Calculated properties

With DFT-LDA, we obtain for NaAlHfO4 (I-4) a calculated direct band gap of 4.157 eV.
Calculations on Cu3VS2Te2 (Cmm2, orthorhombic) with PET-MAD-S 1.6 (machine-learned potential) yield an E_f of -0.5 eV per atom.